r2SCAN predicts that Mn solute in Mo1 P1 (P-6m2, hexagonal) (rich limits from the elemental reference phases or the onset of spontaneous vacancy formation, neglecting secondary compound phases) (remark: not checked against measurements) has a Q_int (equilibrium, Mo-rich, from the most stable site) of 4.35 eV and a Q_int (equilibrium, P-rich, from the most stable site) of 5.76 eV.

optB86b-vdW on r2SCAN geometries gives Si solute in C1 Mo1 (P-6m2, hexagonal) (rich limits from the elemental reference phases or the onset of spontaneous vacancy formation, neglecting secondary compound phases) (remark: not checked against measurements) a Q_int (equilibrium, Mo-rich, from the most stable site) of 4.09 eV and a Q_int (equilibrium, C-rich, from the most stable site) of 3.63 eV.

RPBE on r2SCAN geometries predicts that Os solute in Ni1 Si2 (Fm-3m, cubic) (rich limits from the elemental reference phases or the onset of spontaneous vacancy formation, neglecting secondary compound phases) (remark: not checked against measurements) has a Q_int (equilibrium, Ni-rich, from the most stable site) of 4.63 eV and a Q_int (equilibrium, Si-rich, from the most stable site) of 5.57 eV.

r2SCAN predicts that Ir solute in Si2 Ti1 (Cmcm, orthorhombic) (rich limits from the elemental reference phases or the onset of spontaneous vacancy formation, neglecting secondary compound phases) (remark: not checked against measurements) has a Q_int (equilibrium, Ti-rich, from the most stable site) of 5.19 eV and a Q_int (equilibrium, Si-rich, from the most stable site) of 4.48 eV.